{"formula": "Ru₅Mo₃", "sg": "P6̄m2, No. 187", "case": "Fe_Mo defect (site 2 of 2), doped with 8.33% iron", "xc": "TM", "near-Fermi-level density of states (DOS, window half-width ≈ 0.4 eV) [states/eV per atom]": 0.954}
{"formula": "Mo₂W₃Nb₂", "sg": "R3̄m, No. 166", "case": "neutral V_W defect (next to 1 Mo, 3 Nb and 4 W), supercell of 28 atoms", "xc": "r²SCAN-L", "near-Fermi-level density of states (DOS, window half-width ≈ 0.4 eV) [states/eV per atom]": 0.620}
{"formula": "Mg2Cd3HgS6", "sg": "Cm", "case": "Sb substituting for S (next to 3 Cd and 1 Mg), 1 in 18", "xc": "PBEsol", "total spin moment m_s of the cell [μB]": 1, "maximum local spin moment [μB]": 0.266}
{"formula": "mercuric selenide", "sg": "Pnma, No. 62", "xc": "HSE06+D3(BJ)", "hole effective mass (harmonic mean over directions) [m_0]": 0.588, "expt.": "HgSe (zinc blende, F-43m): hole mass 0.78 m_e (single value)"}
{"formula": "Cd2HgSe2Te", "sg": "Imm2", "case": "(100) surface, 11.0 Å film", "xc": "MS2", "electron affinity (EA) [eV]": 4.39}
{"formula": "Ag₃Zr₂", "sg": "I4/mmm, No. 139", "case": "Nb_Zr defect, on 1 of 10 sublattice sites", "xc": "HSE06", "near-Fermi-level density of states (DOS, window half-width ≈ 0.4 eV) [states/eV per atom]": 0.384}
{"formula": "Mg3MnSn2Br18", "sg": "P-1", "xc": "r2SCAN", "remark": "doubtful", "CBM effective mass [m_0]": 2.54}
{"formula": "Ti₄NO", "sg": "I4₁md, No. 109", "xc": "vdW-DF3-opt1", "near-Fermi-level density of states (DOS, window half-width ≈ 0.4 eV) [states/eV per atom]": 0.572}